With GFN1-xTB (tight binding), we obtain for Ga2PAs [Pm] (Pm order with 44% unlike pairs) an atomic volume of 23 Å³ per atom. Calculations on CsNaMgSe<sub>2</sub> [#115] with DFT-LDA yield a ΔH<sub>f</sub> of -0.8 eV/atom.